Simulation summary

orthorhombic Ba1 F6 Hf1 (Cmme); r2SCAN + SOC; spin-splitting energy ΔE (VB): 0.00 meV; k-linear spin-splitting coefficient of the valence band: 0.00 eV Å; CB spin splitting: 0.00 meV; spin-splitting strength α in the conduction band: 0.00 eV Å
PtP2 (Pnnm); r2SCAN shifted to the HSE06 gap; refractive index at 589 nm for light polarized along a: 5.78; RI at 589 nm (along b): 5.26; RI at 589 nm (along c): 6.06